| Crystal | Theory | Remark | Result |
|---|---|---|---|
| In diffusion in bulk Rh | PBEsol | the same calculation in r2SCAN missed its lab check | activation enthalpy of diffusion, including any defect formation enthalpy 3.76 eV |
| Th diffusion along the Σ5 (001) twist grain boundary in fcc Ir | r2SCAN | this method missed its lab check | sum of migration energy along [310] and any defect formation energy 4.48 eV; sum of migration energy along [1̄30] and any defect formation energy 4.48 eV; change in diffusion activation energy from bulk to boundary (direction of lowest activation energy) 1.48 eV; activation energy of the triple product sδD_gb minus that of bulk diffusion (easiest direction) -2.16 eV |